Simulation summary

Crystal & Space group & Theory & Magnetic moment [μ_B/atom] \\
\hline
Hg$_2$Si$_2$O$_5$ & C2 & DFT-HSE06 & 0.0 \\
TiPN$_3$ & P2$_1$ & DFT-r2SCAN & 0.0 \\
CsRuCuAs$_2$ (cesium ruthenium copper arsenide) & I$\bar{4}$m2 & DFT-r2SCAN & 0.0 \\
PdPbBi & P213 & r2SCAN+rVV10 & 0.0 \\
wurtzite magnesium selenide & P6$_3$mc & DFT-r2SCAN & 0.0 \\
potassium diiodoaurate(I) & P4/mbm & DFT-PBEsol & 0.0 \\
GaBr$_2$O$_4$(ClO$_2$) & P1 & DFT-r2SCAN & 0.0 \\
CaTi$_3$Sb$_4$ (calcium titanium antimonide) & Fmmm & DFT-PBEsol & 0.0 \\
In2GaAlP4 & I-42m & DFT-r2SCAN & 0.0 \\
LiLaGeS4 & Ama2 & r2SCAN+rVV10 & 0.0 \\
AgCuI$_2$ (silver copper iodide) & P4/nmm & optB86b-vdW & 0.0 \\
PoS$_2$ & R$\bar{3}$m & r2SCAN+D4 & 0.0 \\
Pb$_5$Bi$_2$O$_4$F$_8$ & I4/mmm & r2SCAN+rVV10 & 0.0 \\
Na$_2$ZnBr$_4$ (sodium zinc bromide) & Pmn2$_1$ & DFT-PBEsol & 0.0 \\
NaLiAuIn intermetallic & F$\bar{4}$3m & DFT-r2SCAN & 0.0 \\
Hg$_2$SO$_3$F$_2$ & Pm & r2SCAN+D4 & 0.0 \\
scheelite-type potassium tetraoxotechnetate(VII) & - & DFT-r2SCAN & 0.0 \\
sodium hexachlorotantalate & P4$_2$/mcm & DFT-r2SCAN & 0.0 \\
InAl$_2$N$_3$ (indium aluminum nitride) & Cmc2$_1$ & r2SCAN+rVV10 & 0.0 \\
ScInTe2 & R-3m & r2SCAN+rVV10 & 0.0 \\
SrPdSi (strontium palladium silicide) & P2$_1$3 & DFT-r2SCAN & 0.0 \\
LiYbAs (lithium ytterbium arsenide) & Pnma & DFT-r2SCAN & 0.0 \\
LiMnBr$_3$ (lithium manganese bromide) & R$\bar{3}$ & r2SCAN+U & 0.0 \\
thortveitite-type Mg2As2O7 & C2/m & r2SCAN+rVV10 & 0.0 \\